We ran PBEsol on a tin-for-germanium substitution in Cu2 Ge2 Mg2 Y1 (R-3m, no. 166) (1 out of 8) and found that its average DOS within approximately ±0.4 eV of the Fermi level is 0.229 states/eV per atom.

We ran HSE06 on Sc2CuAg3 (P4mm) and found that its average DOS within approximately ±0.4 eV of the Fermi level is 0.299 states/eV per atom.

We ran r2SCAN on a neutral Co-on-Ni antisite in TiCo2NiSi2 (P21/m) (24-atom cell) and found that its average DOS within approximately ±0.4 eV of the Fermi level is 0.621 states/eV per atom.

When V substituting for Ta in L12 TaRh3 (Pm-3m) (1 in 8) is calculated with optB88-vdW, the average DOS within approximately ±0.4 eV of the Fermi level is 0.651 states/eV per atom.